Calculated properties

Q: What does PBEsol give for germanium replacing phosphorus (GeP) (site 1 of 3) in ordered In$_{0.6}$Ga$_{0.4}$P (space group C2) (1 in 15)?
A: The energy of substitution is 1.51 eV.

Task: estimate the r2SCAN result for a neutral yttrium monovacancy (VY) in BaYPt$_2$P$_2$ (space group P$\bar{3}$m1) (24-atom cell).
Answer: electronic density of states near the Fermi level (within about 0.4 eV) 0.497 states/eV per atom

Q: What does SOGGA give for CaWO4 (space group I41/a)?
A: The computed energy gap is 4.01 eV.

Task: estimate the r2SCAN result for a neutral antimony monovacancy (VSb) (site 1 of 8) in ordered In$_{0.125}$Ga$_{0.625}$Al$_{0.25}$Sb (space group P1) (32-atom cell, from the pure elements).
Answer: energy of formation 3.14 eV

Task: estimate the PBEsol result for a freestanding sheet of RhMn$_3$Te$_8$.
Answer: electronic density of states near the Fermi level (within about 0.4 eV) 0.450 states/eV per atom, DOS spin polarization near E$_F$ -14.62 % and largest local magnetic moment (spin contribution) 2.775 μB

Task: estimate the HSE06 result for the (001) surface plane of MgZrSb (space group I4/mmm) (22.1 Å film).
Answer: electronic density of states near the Fermi level (within about 0.2 eV) 0.452 states/eV per atom

Task: estimate the r2SCAN+SOC result for a neutral H interstitial in Zr2Cu2Ga3 (space group P21/m) (28-atom cell, from the pure elements) (remark: doubtful: it includes the strain energy of another functional's geometry).
Answer: energy of formation -0.06 eV

Task: estimate the vdW-DF-C09 result for BaYAs (space group I4/mmm).
Answer: computed energy gap 0.00 eV

Q: What does AM05 give for the (100) surface plane of Ba$_2$O (space group P4/nmm) (12.6 Å film)?
A: The electronic density of states near the Fermi level (within about 0.2 eV) is 0.795 states/eV per atom.

Task: estimate the PBEsol result for the (10$\bar{1}$0) surface plane of MgPdGa (space group P$\bar{6}$2m) (21.3 Å film).
Answer: surface energy 1.19 J/m²

Q: What does r2SCAN give for Y2Ni2Ga (space group Immm)?
A: The lattice parameter along the a axis is 4.173 Å, the lattice parameter b is 5.333 Å, the c-axis length is 8.242 Å, the ρ$_{calc}$ is 6.607 g cm⁻³, the mean distance to the closest neighbouring atom is 2.634 Å and the average distance from Ga to its 4 nearest neighbors is 2.527 Å.

Q: What does r2SCAN give for Pd$_{14}$CuBi (space group Amm2)?
A: The electronic density of states near the Fermi level (within about 0.4 eV) is 1.289 states/eV per atom.

Q: What does revTPSS give for scandium replacing iron (ScFe) in alpha-BFO (1 in 8)?
A: The net μ$_{spin}$ per cell is 4.999 μB and the largest local magnetic moment (spin contribution) is 3.843 μB.

Q: What does PBEsol+DMFT give for Co$_2$Pt$_6$Ni$_4$Al$_{11}$Cd (space group Cm) (remark: not the ground state)?
A: The largest persistent d-electron local moment in the paramagnet is 0.752 μB and the instantaneous d-shell moment (maximum over sites) is 1.470 μB.

Task: estimate the HSE06 result for the (010) surface plane of V$_3$Cu (space group Cmmm) (3.9 Å film) (remark: doubtful: it includes the strain energy of another functional's geometry).
Answer: surface energy 2.29 J/m²

Q: What does r2SCAN give for a neutral zinc monovacancy (VZn) in BaZnGa (space group Pnma) (24-atom cell)?
A: The electronic density of states near the Fermi level (within about 0.4 eV) is 0.601 states/eV per atom.

Task: estimate the LDA result for a neutral selenium monovacancy (VSe) (site 1 of 3) in ordered GaSe$_{0.75}$S$_{0.25}$ (space group P$\bar{6}$m2) (48-atom cell, from the pure elements) (remark: doubtful: it includes the strain energy of another functional's geometry).
Answer: energy of formation 2.87 eV

Task: estimate the r2SCAN+rVV10 result for the (001) surface plane of hafnium(IV) nitride (space group C2/m) (5.4 Å film).
Answer: surface energy 1.76 J/m²

Q: What does PBEsol give for a (110) surface slab of TaNiGa (about 12 Å thick, with Al for the outermost Ga)?
A: The electronic density of states near the Fermi level (within about 0.2 eV) is 0.609 states/eV per atom.

Task: estimate the HSE06 result for the (11$\bar{2}$0) surface plane of SrAuP (space group P$\bar{6}$m2) (6.4 Å film) (remark: doubtful).
Answer: computed lowest direct bandgap 0.230 eV

Q: What does HSE06 give for Al$_5$AsSe$_4$ (space group Immm)?
A: The formation enthalpy is -0.47 eV atom⁻¹.

Q: What does PBEsol give for the (11-20) surface of Ni2CuAl2 (space group P3m1) (5.9 Å film)?
A: The workfunction is 4.71 eV.

Q: What does PBEsol give for RbLiSnBr$_6$ (space group P312)?
A: The effective mass of electrons is 0.69 m0.

Q: What does WC give for the (001) surface plane of ScHfAg (space group Pnma) (18.1 Å film) (remark: doubtful: it includes the strain energy of another functional's geometry)?
A: The surface energy is 2.17 J/m².

Q: What does vdW-DF3-opt2 give for Li8O2BrCl3 (space group Amm2)?
A: The alloy formation enthalpy from the I4/mmm parent compounds Li$_4$OBr$_2$ and Li$_4$OCl$_2$ is 4.109 meV atom⁻¹.

Q: What does optB88-vdW give for lutetium replacing yttrium (LuY) in LaY$_2$Ir$_7$Cu$_2$ (space group C2/m) (1 in 6) (remark: doubtful: it includes the strain energy of another functional's geometry)?
A: The energy of substitution is 0.06 eV.

Q: What does BEEF-vdW give for Pb substituting for Ca in Ca3TlN (space group Pm-3m) (1 in 24)?
A: The electronic density of states near the Fermi level (within about 0.4 eV) is 0.664 states/eV per atom.

Q: What does r2SCAN give for Hf3VC4 (space group Pm-3m)?
A: The lattice parameter along the a axis is 4.539 Å.

Task: estimate the HSE06 result for a neutral gallium monovacancy (VGa) (site 3 of 3) in Ir$_6$CoGa$_5$ (space group Immm) (24-atom cell, from the pure elements) (remark: doubtful: it includes the strain energy of another functional's geometry).
Answer: energy of formation 2.69 eV

Q: What does r2SCAN+SOC give for gallium replacing indium (GaIn) (site 1 of 3) in CoIn$_6$ (space group P4/mmm) (1 in 24)?
A: The energy of substitution is 0.15 eV.

Q: What does PBEsol give for Mn3IrSi (space group P213)?
A: The formation enthalpy is -0.22 eV atom⁻¹.

Q: What does rMS-RPBEl give for ordered Ge$_{1.5}$Si$_{1.5}$C$_2$ (space group Imm2)?
A: The electronic density of states near the Fermi level (within about 0.4 eV) is 0.128 states/eV per atom.